When VRhZn (No. 129) is calculated with PET-OMAD-S (machine-learned potential), the lowest optical phonon at the zone centre (negative if imaginary) is 102.5 cm⁻¹.
We ran SevenNet-l3i5 (machine-learned potential) on Sc₃Ir₂In₃ (No. 189) and found that its lowest optical phonon at the zone centre (negative if imaginary) is 58.50 cm⁻¹.